{"formula": "BaO3V", "sg": "P2_1/m, monoclinic", "xc": "r²SCAN+U", "maximum on-site magnetic moment [μ_B]": 0.73}
{"formula": "Al4NiSc", "sg": "Cmcm, orthorhombic", "xc": "PBE", "V/N [Å³ per atom]": 16.3}